Calculated properties

BaAgScTe₃ [No. 63]
functional: r2SCAN+rVV10
occupation n_4d per Ag atom: 9.9
centroid of the occupied Ag 4d PDOS (E_VBM = 0): -4.68 eV
occupation n_5p per Ba atom: 6.0
centroid of the occupied Ba 5p PDOS (E_VBM = 0): -13.77 eV
occupation n_3d per Sc atom: 1.7
centroid of the occupied Sc 3d PDOS (E_VBM = 0): -2.47 eV